- GaN, B_Ga–Ca_Ga, charge 0, spin 1/2, about Cs symmetry, nucleus: Ga with 4 N at 1.88 to 1.96 Å, 1.96 Å from the atom with the most spin, mean of 2 alike: hybrid DFT (HSE06) (remark: the isotropic part lacks core polarization) smallest-magnitude principal value of the ⁶⁹Ga hyperfine tensor -95.1 MHz, middle principal value of A(⁶⁹Ga) by magnitude -96.4 MHz, ⁶⁹Ga principal hyperfine coupling constant (largest in magnitude) -98.5 MHz
- beta-Ga2O3 in C2/m, C on O's site next to Zn on Ga's site, charge 0, at a 3-fold site of O and a 4-fold site of Ga, C1 symmetry: PBEsol at r²SCAN's lattice d(C–O) at the defect 1.460 Å
- Ta on Hf's site near the interface of amorphous HfO2 on amorphous InGaZn4O7, 0.8 Å into the amorphous HfO2 from interface 1, at a site bonded to 5 O: DFT (r2SCAN) (remark: one site in one model; shallow levels aren't counted; includes a wider rearrangement of the stack) stable charge state q for any EF in the a-InGaZn4O7 gap 1 e
- amorphous Ga-Zn oxide (Ga:Zn = 2:1), O atom (bonded to 3 Ga; 3.75 Å from the defect) at interstitial H (charge +1; as a hydroxyl; nearest metals Zn at 2.3 Å, Ga at 2.4 Å, Zn at 2.8 Å, Ga at 3.0 Å and Ga at 3.1 Å): DFT (r2SCAN) (remark: not checked against measurements; a learned potential made the glass; without the cell's charged background, about 0.2 eV higher per unit of positive charge; with the core hole its sign may differ) initial-state O 1s core-level shift (CLS) from the mean O binding energy in the defect-free film 0.61 eV, initial-state O 1s core-level binding energy shift relative to the same atom in the defect-free structure -0.03 eV
- a 6-atom Ag cluster on α-cristobalite SiO2(101) with 2.4 OSiMe3 and 2.4 OH per nm², lowest form found, unreacted with the surface: rev-vdW-DF2 (remark: the same calculation in r2SCAN+rVV10 missed its lab check; may include a change of the surface itself; an atom lies within the surface) E_f/atom, referenced to the bulk metal 1.17 eV, binding energy per atom relative to free atoms (positive = bound) 1.59 eV, energy required to break up into separate 4- and 2-atom clusters on the surface 1.48 eV, energy required to break up into separate 3- and 3-atom clusters on the surface 2.44 eV
- ZrHfO4 in Pc, No. 7, N_O–Sr_Hf, polar orthorhombic phase, Hf and Zr in alternate (001) planes, charge +2, spin 1/2, on the O site with 2 Hf and 1 Zr at a mean 2.11 Å, about C1 symmetry, nucleus: O with 2 Zr at 2.03 to 2.17 Å and 1 Hf at 2.14 Å, 2.59 Å from the atom with the most spin: r²SCAN on HSE06 geometries (remark: in a test radical the isotropic part was over 25% off the all-electron value) ¹⁷O isotropic hyperfine coupling constant -2.33 MHz, anisotropic part b of the ¹⁷O hyperfine interaction (A∥ = a_iso + 2b) -2.00 MHz
- an extra Mo atom in amorphous MgAl2O4, charge 0, mean over cells: PBEsol on r²SCAN geometries (remark: not checked against measurements; a learned potential made the glass; charge or spin leaves the guest in some cells; an electronic state is unsure; a lower path may be missing) diffusion barrier for 10 Å of travel starting at the global-minimum site 3.47 eV
- GaAs:Ca (F-43m, N_Ca = 6.9×10²⁰ cm⁻³, 3.12% of Ga sites), periodically repeated neutral dopants, lattice constants fixed at the undoped r2SCAN values, no SOC: LAK on r²SCAN geometries (remark: not checked against measurements) EV − EF (undoped host with the same number of holes in jellium) 0.221 eV